| Formula | Symmetry | Functional | Result |
|---|---|---|---|
| KLiTlF5 | C2/c | r2SCAN meta-GGA | electron density of states mass 0.92 m_e; effective density of conduction states at 300 K 2.2e+19 per cm³; distance to the next conduction band 1.48 eV; hole mass 9.9 m_e; hole density of states mass 16 m_e; effective density of valence states at 300 K 1.6e+21 per cm³ |
| Ba(O2)2 (barium superoxide) | C2 | r2SCAN meta-GGA | electron density of states mass 19 m_e; effective density of conduction states at 300 K 2.1e+21 per cm³; distance to the next conduction band of its spin 0.17 eV; hole mass 5.9 m_e; hole density of states mass 7.2 m_e; effective density of valence states at 300 K 4.8e+20 per cm³ |
| C16H10BrF3N2O | P-1 | r2SCAN+rVV10 | electron density of states mass 10 m_e; effective density of conduction states at 300 K 8.4e+20 per cm³; distance to the next conduction band 0.03 eV; hole mass 22 m_e; hole density of states mass 14 m_e; effective density of valence states at 300 K 1.3e+21 per cm³ |
| C7H12N2O2 | P-1 | r2SCAN+rVV10 | electron density of states mass 5.2 m_e; effective density of conduction states at 300 K 3e+20 per cm³; distance to the next conduction band 0.03 eV; hole mass 2.5 m_e; hole density of states mass 6.0 m_e; effective density of valence states at 300 K 3.7e+20 per cm³ |
| CdZn2(PO4)2 | P-1 | r2SCAN meta-GGA | electron density of states mass 0.44 m_e; effective density of conduction states at 300 K 7.4e+18 per cm³; distance to the next conduction band 3.09 eV; hole mass 1.8 m_e; hole density of states mass 3.0 m_e; effective density of valence states at 300 K 1.3e+20 per cm³ |
| CsYCo2Br8 | C2/m | r2SCAN+U+rVV10 | electron density of states mass 19 m_e; effective density of conduction states at 300 K 2.1e+21 per cm³; distance to the next conduction band of its spin 0.21 eV; hole mass 8.2 m_e; hole density of states mass 10 m_e; effective density of valence states at 300 K 8.5e+20 per cm³ |
| NaBaRhH6 | F-43m | r2SCAN meta-GGA | electron density of states mass 1.4 m_e; effective density of conduction states at 300 K 4.1e+19 per cm³; distance to the next conduction band 2.40 eV; distance to the next valence band 0.00 eV |
| Rb3Cu5O4 | P21/c | r2SCAN meta-GGA | electron density of states mass 1.7 m_e; effective density of conduction states at 300 K 5.4e+19 per cm³; distance to the next conduction band 0.00 eV; hole mass 7.2 m_e; hole density of states mass 8.0 m_e; effective density of valence states at 300 K 5.6e+20 per cm³ |
| PbCd2ZnF8 | P2/m | r2SCAN meta-GGA | electron density of states mass 0.96 m_e; effective density of conduction states at 300 K 2.3e+19 per cm³; distance to the next conduction band 1.90 eV; hole mass 2.1 m_e; hole density of states mass 3.4 m_e; effective density of valence states at 300 K 1.6e+20 per cm³ |
| alpha-NaFeO2 | R-3m | r2SCAN+U | electron density of states mass 8.2 m_e; effective density of conduction states at 300 K 5.9e+20 per cm³; distance to the next conduction band of its spin 0.80 eV; hole mass 3.1 m_e; hole density of states mass 6.6 m_e; effective density of valence states at 300 K 4.2e+20 per cm³ |
| Tl4HgI6 (tetrathallium mercury hexaiodide) | P4/mnc | r2SCAN+rVV10 | electron density of states mass 0.47 m_e; effective density of conduction states at 300 K 8.1e+18 per cm³; distance to the next conduction band 0.34 eV; hole mass 0.55 m_e; hole density of states mass 0.52 m_e; effective density of valence states at 300 K 9.4e+18 per cm³ |
| Cs2MnGeCl6 | Fm-3m | r2SCAN+U+rVV10 | electron density of states mass 1.2 m_e; effective density of conduction states at 300 K 3.2e+19 per cm³; distance to the next conduction band of its spin 0.48 eV; hole mass 1.2 m_e; hole density of states mass 2.5 m_e; effective density of valence states at 300 K 9.8e+19 per cm³ |
| CsNaSeO4 | P63 | r2SCAN meta-GGA | electron density of states mass 0.55 m_e; effective density of conduction states at 300 K 1e+19 per cm³; distance to the next conduction band 1.08 eV; hole mass 18 m_e; hole density of states mass 25 m_e; effective density of valence states at 300 K 3.2e+21 per cm³ |
| Cs2SnSbH | P21/m | r2SCAN+rVV10 | electron density of states mass 0.63 m_e; effective density of conduction states at 300 K 1.2e+19 per cm³; distance to the next conduction band 0.41 eV; hole mass 0.72 m_e; hole density of states mass 1.3 m_e; effective density of valence states at 300 K 3.6e+19 per cm³ |
| C16H15N3OS | P-1 | r2SCAN+rVV10 | electron density of states mass 3.1 m_e; effective density of conduction states at 300 K 1.3e+20 per cm³; distance to the next conduction band 0.02 eV; hole mass 34 m_e; hole density of states mass 15 m_e; effective density of valence states at 300 K 1.4e+21 per cm³ |
| Ag2SiF7 | C2/c | r2SCAN+rVV10 | electron density of states mass 6.2 m_e; effective density of conduction states at 300 K 3.8e+20 per cm³; distance to the next conduction band of its spin 0.00 eV; hole mass 5.6 m_e; hole density of states mass 8.6 m_e; effective density of valence states at 300 K 6.3e+20 per cm³ |
| RbLi2OsCl8 | P-1 | r2SCAN+rVV10 | electron density of states mass 15 m_e; effective density of conduction states at 300 K 1.5e+21 per cm³; distance to the next conduction band of its spin 0.10 eV; hole mass 8.0 m_e; hole density of states mass 13 m_e; effective density of valence states at 300 K 1.1e+21 per cm³ |
| Cs4TlNp3O12 | Im-3m | r2SCAN meta-GGA | electron density of states mass 19 m_e; effective density of conduction states at 300 K 2.2e+21 per cm³; distance to the next conduction band of its spin 0.42 eV; hole density of states mass 23 m_e; effective density of valence states at 300 K 2.7e+21 per cm³; distance to the next valence band of its spin 0.31 eV |
| Ag2ScAlTe4 | I-4 | r2SCAN+rVV10 | electron density of states mass 0.84 m_e; effective density of conduction states at 300 K 1.9e+19 per cm³; distance to the next conduction band 0.38 eV; hole mass 3.1 m_e; hole density of states mass 6.7 m_e; effective density of valence states at 300 K 4.3e+20 per cm³ |
| Na2LiMn(CO3)(PO4) | P21/m | r2SCAN+U | electron density of states mass 0.59 m_e; effective density of conduction states at 300 K 1.1e+19 per cm³; distance to the next conduction band of its spin 0.94 eV; hole mass 50 m_e; hole density of states mass 17 m_e; effective density of valence states at 300 K 1.8e+21 per cm³ |
| C17H18ClNO | P-1 | r2SCAN+rVV10 | electron density of states mass 10 m_e; effective density of conduction states at 300 K 8e+20 per cm³; distance to the next conduction band 0.00 eV; hole mass 12 m_e; hole density of states mass 11 m_e; effective density of valence states at 300 K 9.1e+20 per cm³ |
| RaSr2CoO5 | I4/mcm | r2SCAN+U | electron density of states mass 7.0 m_e; effective density of conduction states at 300 K 4.7e+20 per cm³; distance to the next conduction band of its spin 0.00 eV; hole mass 1.1 m_e; hole density of states mass 5.0 m_e; effective density of valence states at 300 K 2.8e+20 per cm³ |
| NaSrCuF6 | P312 | r2SCAN meta-GGA | electron density of states mass 28 m_e; effective density of conduction states at 300 K 3.8e+21 per cm³; distance to the next conduction band of its spin 0.00 eV; hole mass 44 m_e; hole density of states mass 26 m_e; effective density of valence states at 300 K 3.3e+21 per cm³ |
| K2CeInCl8 | P2/m | r2SCAN+U | electron density of states mass 9.9 m_e; effective density of conduction states at 300 K 7.8e+20 per cm³; distance to the next conduction band of its spin 0.00 eV; distance to the conduction bottom of the other spin 0.13 eV; hole density of states mass 21 m_e; effective density of valence states at 300 K 2.4e+21 per cm³ |
| NaSrAs | Pnma | r2SCAN+rVV10 | electron density of states mass 0.18 m_e; effective density of conduction states at 300 K 1.8e+18 per cm³; distance to the next conduction band 0.16 eV; hole mass 0.74 m_e; hole density of states mass 1.1 m_e; effective density of valence states at 300 K 2.9e+19 per cm³ |
| ScF3 | P6/mmm | r2SCAN meta-GGA | electron density of states mass 3.9 m_e; effective density of conduction states at 300 K 2e+20 per cm³; distance to the next conduction band 0.04 eV; hole mass 4.1 m_e; hole density of states mass 11 m_e; effective density of valence states at 300 K 9.7e+20 per cm³ |
| K3Tb3ThSe8 | R-3m | r2SCAN+rVV10 | electron density of states mass 0.68 m_e; effective density of conduction states at 300 K 1.4e+19 per cm³; distance to the next conduction band 0.09 eV; hole mass 0.96 m_e; hole density of states mass 2.1 m_e; effective density of valence states at 300 K 7.5e+19 per cm³ |
| BaBe2Cl6 | C2/c | r2SCAN+rVV10 | electron density of states mass 3.0 m_e; effective density of conduction states at 300 K 1.3e+20 per cm³; distance to the next conduction band 0.17 eV; hole mass 3.0 m_e; hole density of states mass 4.1 m_e; effective density of valence states at 300 K 2.1e+20 per cm³ |
| C12H14Cl2N6O4 | P-1 | r2SCAN+rVV10 | electron density of states mass 16 m_e; effective density of conduction states at 300 K 1.7e+21 per cm³; distance to the next conduction band 0.06 eV; hole mass 40 m_e; hole density of states mass 16 m_e; effective density of valence states at 300 K 1.6e+21 per cm³ |
| KCaInCl4 | I4mm | r2SCAN+rVV10 | electron density of states mass 3.5 m_e; effective density of conduction states at 300 K 1.7e+20 per cm³; distance to the next conduction band 0.82 eV; hole mass 2.0 m_e; hole density of states mass 5.2 m_e; effective density of valence states at 300 K 3e+20 per cm³ |
| SrPdWO6 | P312 | r2SCAN meta-GGA | electron density of states mass 5.4 m_e; effective density of conduction states at 300 K 3.2e+20 per cm³; distance to the next conduction band 0.21 eV; hole mass 1.9 m_e; hole density of states mass 2.8 m_e; effective density of valence states at 300 K 1.2e+20 per cm³ |
| Tl3WO3F3 | R3 | r2SCAN meta-GGA | electron density of states mass 2.6 m_e; effective density of conduction states at 300 K 1e+20 per cm³; distance to the next conduction band 0.32 eV; hole mass 3.0 m_e; hole density of states mass 3.0 m_e; effective density of valence states at 300 K 1.3e+20 per cm³ |